GGA-PBEsol run on Y8As4PSe3 [R-3m, no. 166], point defect P_As× (site 1 of 2), simulation box of 32 atoms finished: electronic density of states near the Fermi level (within about 0.4 eV) = 0.285 states/eV per atom
OFR2 run on Nb5W [Cmmm, no. 65] finished: electronic density of states near the Fermi level (within about 0.4 eV) = 1.226 states/eV per atom
optB88-vdW run on Ta2PdS6 [C2/m, no. 12], substitutional vanadium impurity at the Ta site, 16.7% V-doped finished: electronic density of states near the Fermi level (within about 0.4 eV) = 0.172 states/eV per atom
HISS run on ZrRu2SiGe [I4mm, no. 107] finished: electronic density of states near the Fermi level (within about 0.4 eV) = 0.243 states/eV per atom, G_VRH = 92.55 GPa, aggregate Young's modulus Y (VRH) = 242.1 GPa, ω_max(Γ) of the simulation cell = 456.2 cm^-1, mixing energy relative to ZrRu2Si2 and ZrRu2Ge2 in the I4/mmm structure = -7.130 meV atom⁻¹, Poisson's ratio from the Hill-averaged bulk and shear moduli = 0.308
GFN1-xTB (tight binding) run on TaW3S2Se6 [P3m1, no. 156] finished: electronic density of states near the Fermi level (within about 0.4 eV) = 0.342 states/eV per atom
mBEEF run on MgYAu2 [P63/mmc, no. 194] finished: electronic density of states near the Fermi level (within about 0.4 eV) = 0.501 states/eV per atom
HSE run on Ag2GeSbS4 [Pmn21, no. 31], point defect Se_S (site 2 of 3), 1 in every 16 substituted (remark: doubtful: the cells may differ in a second way, such as a distortion that only some of them made, so their differences needn't come from the stated change) finished: electronic density of states near the Fermi level (within about 0.4 eV) = 0.106 states/eV per atom
vdW-DF-C09 run on ZnSc2Ni [P4/mmm, no. 123] finished: electronic density of states near the Fermi level (within about 0.4 eV) = 0.711 states/eV per atom